[DFT (LDA)] InFeMn2N [P4/mmm, No. 123] (remark: doubtful): formation energy per atom = -0.29 eV/atom
[DFT-PBEsol] Ta2ScLuN4O2 [Fmm2, No. 42]: formation energy per atom = -1.86 eV/atom
[MS0] In2Y2Ge2N [I4/mmm, No. 139] (remark: doubtful: it includes the strain energy of another functional's geometry): formation energy per atom = -0.39 eV/atom
[DFT (LDA)] Ga3PAs2 [C2/m], C2/m order with 50% unlike pairs (remark: doubtful: it includes the strain energy of another functional's geometry): formation energy per atom = -0.07 eV/atom
[DFT (LDA)] Sn2S [P63/mmc]: formation energy per atom = -0.31 eV/atom
[LAK] HgSnPb2Te4 [Cmmm, No. 65] (remark: doubtful: it includes the strain energy of another functional's geometry): formation energy per atom = -0.20 eV/atom
[WC] SnLi4S4 [I-42m, No. 121]: formation energy per atom = -0.99 eV/atom
[DFT (r2SCAN)] Rh3Co13 [Cmm2] (remark: doubtful: it includes the strain energy of another functional's geometry): formation energy per atom = 0.02 eV/atom
[DFT-PBEsol] Sr5Ge3O8 [I4mm]: formation energy per atom = -2.13 eV/atom
[HSE06+D3(BJ)] TiSnTaTe6 [P3m1]: formation energy per atom = -0.41 eV/atom
[SevenNet-l3i5 (machine-learned potential)] FeMo4W5 [P4/mmm, No. 123]: formation energy per atom = -0.02 eV/atom
[WC] GaAl3N2P2 [P3m1] (remark: doubtful: it includes the strain energy of another functional's geometry): formation energy per atom = -0.60 eV/atom
[MACE-MPA-0 (machine-learned potential)] Pb7SSe4Te2 [R-3m, No. 166]: formation energy per atom = -0.52 eV/atom
[DFT-PBEsol] Zr2MnIr2RhAl2 [P-4m2]: formation energy per atom = -0.79 eV/atom
[hybrid DFT (HSE06)] Ti2LaNaO6 [R3, No. 146] (remark: doubtful: it includes the strain energy of another functional's geometry): formation energy per atom = -3.22 eV/atom
[RPA@r²SCAN] Zr2O [P-3m1, No. 164]: formation energy per atom = -1.89 eV/atom